{"formula": "cubic ZrBaO3", "case": "under biaxial strain of -2% in the (110) plane", "xc": "r²SCAN", "mean electron mass [m_e]": 0.50}
{"formula": "TcNa2RbO4", "sg": "I-4", "xc": "GGA-PBEsol", "remark": "doubtful: two programs disagree under PBEsol", "energy of formation [eV/atom]": -1.57}
{"formula": "La2P", "sg": "I4/mmm", "case": "under biaxial strain of -1.5% in the (001) plane", "xc": "LDA", "volume [Å³/atom]": 25.7}
{"formula": "CaO6Br2", "sg": "C2/c", "xc": "AM05", "remark": "doubtful: the result may have an error that comes from the set-up or the analysis", "mean electron mass [m_e]": 0.97}
{"formula": "K2NaLaF6", "sg": "I4/m", "case": "+1.5% biaxial strain in the (001) plane", "xc": "HSE", "volume [Å³/atom]": 18.6}
{"formula": "S", "sg": "P3221", "xc": "r²SCAN+D3(BJ)", "mean electron mass [m_e]": 0.64}
{"formula": "Fe3Pt2Pd3", "sg": "R-3m", "xc": "GGA-PBEsol", "remark": "not the ground state", "net moment [μB/atom]": 1.34}
{"formula": "Ni5Hf4Y", "sg": "P4/mmm", "xc": "GGA-PBEsol", "remark": "doubtful: two programs disagree under PBEsol", "reflectance at 589 nm [%]": 45.80, "refractive index at 589 nm": 2.592, "extinction coefficient at 589 nm": 2.495, "extinction coefficient at 193 nm": 2.419}
{"formula": "Co5Rh", "sg": "C2/m", "xc": "r²SCAN", "remark": "doubtful: it includes the strain energy of another functional's geometry", "energy of formation [eV/atom]": 0.01}
{"formula": "Cu7Fe", "sg": "Fm-3m", "xc": "GGA-PBEsol", "volume [Å³/atom]": 11.5}
{"formula": "alpha-rhombohedral B", "case": "+2.4% biaxial strain in (11-20), no Poisson relaxation", "xc": "GGA-PBEsol", "mean electron mass [m_e]": 0.61, "expt.": "unstrained B (β-rhombohedral, R-3m): electron mass = 4.5 m_e"}
{"formula": "VNa3SSe3", "sg": "R3m", "xc": "HSE", "volume [Å³/atom]": 43.1}
{"formula": "MnNa2SiSe4", "sg": "P-4", "xc": "MACE-MPA-0+D3(BJ) (machine-learned potential)", "remark": "doubtful: it relaxed to a cell whose proportions differ from the given one's by over 8%", "lowest optical phonon at the zone centre (negative if imaginary) [cm⁻¹]": -45.61}
{"formula": "Co8Fe", "sg": "I4/mmm", "xc": "HSE", "calculated band gap [eV]": 0.00}
{"formula": "Ni5Fe", "sg": "P4/mmm", "case": "under biaxial strain of +2% in the (001) plane", "xc": "EAM (force field)", "energy relative to the unstrained cell [meV/atom]": 5.137, "mean in-plane stress, positive in tension [GPa]": 3.597}
{"formula": "MnAl2Si", "sg": "P63/mmc", "xc": "GGA-PBEsol", "energy of formation [eV/atom]": -0.34}